Simulation summary

[DFT-PBEsol] C3SSe2Y6 (space group No. 12): E_form = -1.28 eV atom⁻¹
[MACE-MPA-0 (machine-learned potential)] ordered Ti0.5Zr1.5Ga (space group No. 42): E_form = -0.40 eV atom⁻¹
[DFT-PBEsol] O4Sc2Zn (space group No. 160): E_form = -2.93 eV atom⁻¹
[r2SCAN+D3(BJ)] HfSe8Sn3 (space group No. 164): E_form = -0.68 eV atom⁻¹
[DFT (LDA)] Cl2HRb (space group No. 140) (remark: doubtful: it includes the strain energy of another functional's geometry): E_form = -1.47 eV atom⁻¹
[r2SCAN-L] A15 Nb3Te: E_form = -0.17 eV atom⁻¹
[DFT (LDA)] RuY3Zn2 (space group No. 123) (remark: doubtful: it includes the strain energy of another functional's geometry): E_form = -0.36 eV atom⁻¹
[MS-B86bl] Pd2SbTi (space group No. 123): E_form = -0.60 eV atom⁻¹
[DFT-HSE06] CdZn3SeTe3 (space group Amm2): E_form = -0.66 eV atom⁻¹
[DFT-r2SCAN] Pd2V3 (space group No. 139): E_form = -0.23 eV atom⁻¹
[DFT-r2SCAN] InTi3 (space group No. 123): E_form = -0.14 eV atom⁻¹
[DFT-PBEsol] HfPtPd2 (space group P4/mmm): E_form = -0.97 eV atom⁻¹
[SevenNet-l3i5 (machine-learned potential)] SbY2 (space group No. 129): E_form = -0.83 eV atom⁻¹
[DFT-HSE06] CsRbK2ZnAs2 (space group R3m): E_form = -0.50 eV atom⁻¹
[r2SCAN-L] ordered Ba0.5Ca0.5Se0.5S0.5 (space group No. 1): E_form = -2.26 eV atom⁻¹
[optB88-vdW] LiPdZr4 (space group No. 123): E_form = -0.20 eV atom⁻¹
[TPSS] CuInScY (space group No. 216): E_form = -0.31 eV atom⁻¹
[PET-OMAD-S (machine-learned potential)] ordered Cu2ZnSiSe2.5S1.5 (space group No. 1): E_form = -0.46 eV atom⁻¹
[DFT-PBEsol] Ni3RuY2 (space group No. 166): E_form = -0.38 eV atom⁻¹
[AM05] ordered Ba0.5Ca0.5ZnGe (space group No. 164): E_form = -0.51 eV atom⁻¹
[RPA@r2SCAN] AlB3N3As (space group Pm): E_form = -0.55 eV atom⁻¹
[AM05] ordered LiCuSe0.5Te0.5 (space group No. 187) (remark: doubtful: it includes the strain energy of another functional's geometry): E_form = -0.46 eV atom⁻¹
[DFT-r2SCAN] Mg3La3CuAu2Zn3 (space group Imm2): E_form = -0.44 eV atom⁻¹
[PBEsol+D3(BJ)] As5In6N (space group No. 157) (remark: doubtful: it includes the strain energy of another functional's geometry): E_form = -0.12 eV atom⁻¹